Computed values

single Cl-for-O substitution in amorphous-phase InGaZnO4, mean value over the sites; HISS (remark: a learned potential made the glass; not checked against measurements; some of its traps are shallow in r2SCAN, and may ionise in a larger cell); (+/−) charge transition level below the CBM: -0.42 eV
oxygen interstitial defect in amorphous In-Ga-Zn oxide of metal composition In:Ga:Zn = 2:1:2, at a site where it rests at charge 0 as a peroxide ion, with O bonded to Zn at 2.10 Å, In at 2.20 Å, In at 2.21 Å, and O bonded to In at 2.28 Å, In at 2.41 Å, In at 2.51 Å; DFT (r2SCAN) (remark: a learned potential made the glass; not checked against measurements, and a related check on crystals missed; a single hole may be bound too weakly; one site in one model); (0/−) charge transition level below the CBM: 0.63 eV; (−/2−) charge transition level below the CBM: 0.86 eV; acceptor ionization energy (0/−): 0.64 eV; (−/2−) charge transition level above the VBM: 0.42 eV